Calculated properties

Ti2TaSi4Ge2 in C2
functional: PBEsol
K0: 159 GPa

ZrAuGa in F-43m
functional: PBEsol
K0: 130 GPa

Y2S2Te in Immm
functional: PET-OMAD-S (machine-learned potential)
K0: 47 GPa

PtAu8 in I4/mmm
functional: MACE-MPA-0 (machine-learned potential)
K0: 146 GPa

Ta3NbW4 in Pmmm
functional: PBEsol
K0: 260 GPa

Ir4Ru5 in I4/mmm
functional: PET-OMat-S (machine-learned potential)
K0: 317 GPa

Bi2Ti2O7 in C2/m
functional: PBEsol
K0: 56 GPa

Rh4NiSi2 in R-3m
functional: PBEsol
K0: 240 GPa

RhNi3 in Pmmn
functional: PET-OMat-S (machine-learned potential)
K0: 208 GPa

Lu4C3 in I-43d
functional: r2SCAN
K0: 100 GPa

Pd4Co3NiGe4 in I-42m
functional: SevenNet-l3i5 (machine-learned potential)
K0: 166 GPa

RhCo3 in Pm-3m
functional: PET-OMat-S (machine-learned potential)
K0: 119 GPa

Sc3MnS4 in Pm-3m
functional: r2SCAN
K0: 101 GPa

BaSr2Zn4 in Immm
functional: PET-OMat-S (machine-learned potential)
K0: 25 GPa

Pd7Cu4In in P-1
functional: PBEsol
K0: 179 GPa

SrCaMgPSb in Cmc21
functional: SevenNet-l3i5 (machine-learned potential)
K0: 42 GPa

NbW2 in P21/m
functional: PET-OMAD-S (machine-learned potential)
K0: 242 GPa

Zn4SeS2Te in I-4
functional: SevenNet-l3i5 (machine-learned potential)
K0: 61 GPa

TaRuGe in P-6m2
functional: GAM
K0: 224 GPa

MgCdZn4S2Se4 in P1
functional: PBEsol
K0: 63 GPa

Cd4ZnS5 in R3m
functional: PBEsol
K0: 63 GPa

Au4Li3 in Immm
functional: r2SCAN
K0: 76 GPa

Ag3PdZn2Si4 in C2
functional: PBEsol
K0: 104 GPa

Zr2Ti3Si4 in P21/c
functional: MACE-MPA-0 (machine-learned potential)
K0: 155 GPa